First-principles data

orthorhombic AgTaO3 in Cmcm, electrons by r2SCAN + SOC -> thermopower S with 1e+18 carriers/cm³ at 600 K -663 uV/K, thermopower S with 1e+19 carriers/cm³ at 600 K -466 uV/K, thermopower S with 1e+20 carriers/cm³ at 600 K -278 uV/K, thermopower S with 1e+21 carriers/cm³ at 600 K -115 uV/K
M-Nb2O5, free carriers (electrons) by r2SCAN + SOC -> thermopower S with 1e+18 carriers/cm³ at 600 K -507 uV/K, thermopower S with 1e+19 carriers/cm³ at 600 K -310 uV/K, thermopower S with 1e+20 carriers/cm³ at 600 K -128 uV/K